Simulation summary

Crystal  Symmetry  Theory  Remark  Result
monoclinic La3PdZn  #12  r2SCAN  -  minimum Zn–Zn interatomic distance 2.46 angstrom; minimum Pd–Pd interatomic distance 3.00 angstrom; first-neighbor distance r(La–Pd) 3.01 angstrom; minimum La–La interatomic distance 3.11 angstrom
CsFeS2  Immm  r2SCAN  -  mean-field ordering temperature 2010 K; θCW -2330 K
CsHgZnF6  Imma  r2SCAN  -  magnetization M 0.11 μB per atom
HfZr2Se6  P-3m1  r2SCAN+rVV10 shifted to the HSE06 gap  -  n(E ⊥ c) at 589 nm 4.66; index of refraction along c at a wavelength of 589 nm 3.81
rhombohedral Rb4NpPu3O8  #166  r2SCAN  -  E_form -2.67 eV atom⁻¹
tetragonal CaLa2Ga3  #123  r2SCAN  -  computed energy band gap 0.00 eV
tetragonal La2Pd4Zn3In  #115  r2SCAN  -  real part of the dielectric function at 633 nm -7.0; imaginary part of the dielectric function at 633 nm 11
C6H4F2  P21/c  r2SCAN+rVV10  -  energy separation between the two highest valence bands 0.00 eV
Na3TiF8  Cmcm  r2SCAN shifted to the HSE06 gap  -  direct absorption onset at α = 1 μm⁻¹ 4.39 eV; computed excess of the optical onset over the energy gap 0.00 eV; direct absorption onset at α = 10 μm⁻¹ 5.22 eV; absorption coefficient at 589 nm from direct transitions 0.00 per μm; η_max of an ideal 0.5 μm thick solar cell (direct transitions only) 0.0 %
tetragonal Sr4Bi2N  #139  r2SCAN+rVV10  metallic, and in good metals electrons carry most of the heat  B/G 1.94; compressional wave velocity 3.43 km s⁻¹; transverse acoustic velocity 1.89 km s⁻¹; mean acoustic wave velocity 2.11 km s⁻¹; ΘD 198 K; κL,min 0.40 W/mK
Ru2Sb3Te  Pm  r2SCAN  -  stiffness coefficient c11 225 GPa; stiffness coefficient c12 89.3 GPa; stiffness coefficient c13 74.7 GPa; stiffness coefficient c22 154 GPa; stiffness coefficient c23 44.7 GPa; stiffness coefficient c33 278 GPa
trigonal Rb3AgNp2O9  #164  r2SCAN shifted to the HSE06 gap  -  long-wavelength refractive index 2.24; ion-clamped dielectric constant 5.02; RI at 589 nm 2.40; zero-frequency electronic birefringence Δn(0) 0.039; birefringence at 589 nm 0.075; direct absorption onset at α = 1 μm⁻¹ 2.72 eV